Benchmark for GdAl (Pbcm)

Density
- calculated, r2SCAN meta-GGA: 6.33 g/cm³
- measured: 6.374 g/cm³ (rhombic, X-ray density)